HfO₂(1̄11) (monoclinic, clean surface), C atom (bonded to O, and to Hf of the surface) of intact adsorbed CO, 0.76 nm⁻² coverage by r2SCAN ΔSCF on r2SCAN+rVV10 geometries (remark: its lab check passed, but had no case like this; less sure, as electrons probably drifted into a level that the hole pulls down) => C 1s core ionization energy (relative to the vacuum level of the surface with no adsorbate, calibrated using one experimental peak) 294.10 eV
α-cristobalite SiO2(101) with 2.4 OSiMe3 and 2.4 OH per nm², C atom (in a molecule with no bond to the surface; bonded to 3 C) of intact adsorbed benzaldehyde, coverage 0.61 per nm² by HSE06 ΔSCF on r2SCAN+rVV10 geometries (remark: its lab check passed, but had no case like this; one of several forms of this termination; at best metastable, as a reacted form is lower) => C 1s core ionization energy (relative to the vacuum level of the surface with no adsorbate, calibrated using one experimental peak) 290.25 eV